Calculated properties

CdCsMgRbSb<sub>2</sub> in Pm, no. 6, 2 + 2 superlattice
functional: PBEsol
isotropic shear modulus μ (Hill approximation): 11.72 GPa
VRH Young's modulus: 29.37 GPa
ν (Hill average): 0.253
speed of sound (longitudinal, polycrystalline): 2.713 km s⁻¹
transverse sound velocity v<sub>t</sub> of the polycrystalline aggregate: 1.559 km s⁻¹
Debye temperature from elastic wave velocities: 158.6 K

AgAuC2O6 in R-3, 1 + 1 superlattice
functional: r2SCAN
crystallographic density D<sub>x</sub>: 6.087 g/cc
average distance from each atom to its closest neighbor: 1.494 angstrom
a-axis length: 4.973 angstrom
c lattice constant: 16.23 angstrom
mean Ag–neighbor distance (6 nearest neighbors): 2.338 angstrom
mean Au–neighbor distance (6 nearest neighbors): 2.277 angstrom

CuMnNaSe<sub>2</sub> in P3m1, no. 156
functional: PBEsol
ΔE<sub>f</sub>: -0.51 eV/atom

GeNi<sub>2</sub>Pd<sub>2</sub>Si in P4/mmm, no. 123, 2 + 2 superlattice
functional: MACE-MPA-0 (machine-learned potential)
elastic constant C<sub>44</sub>: 37.96 GPa
ν (Hill average): 0.367
speed of sound (longitudinal, polycrystalline): 4.922 km s⁻¹
transverse sound velocity v<sub>t</sub> of the polycrystalline aggregate: 2.258 km s⁻¹
Debye temperature from elastic wave velocities: 309.1 K

Sr2Y2O4IBr in P4mm, #99, 1/1 SL
functional: MACE-MPA-0 (machine-learned potential)
atomic volume: 22.6 Å3/atom

CaPtSi in P4/nmm, no. 129
functional: HSE06
calculated bandgap: 0.00 eV

C<sub>2</sub>Mg<sub>2</sub>Mo<sub>2</sub>TiZr in P3m1, no. 156, 1 + 1 superlattice
functional: HSE12
DOS near E<sub>F</sub> (about ±0.4 eV): 0.478 states/eV per atom

Al<sub>3</sub>CoCuNi in Pmmm, no. 47, 1 + 1 superlattice
functional: r2SCAN
net magnetic moment μ: 0.14 μB/atom

LaCmBr<sub>3</sub>Cl<sub>3</sub> in P-6, no. 174, 1 + 1 superlattice
functional: PBEsol
ΔE<sub>f</sub>: -2.22 eV/atom

NiPtZn<sub>6</sub> in P4/nmm, no. 129, 2 + 2 superlattice
functional: r2SCAN
ΔE<sub>f</sub>: -0.30 eV/atom

Ti6AgAu in Pm-3, 1 + 1 superlattice
functional: r2SCAN
atomic volume: 16.6 Å3/atom

Ca2PN3 in Cmc21
functional: r²SCAN+rVV10
directionally averaged hole effective mass (harmonic mean): 1.689 m_0
50th-percentile optical transition energy: 8.190 eV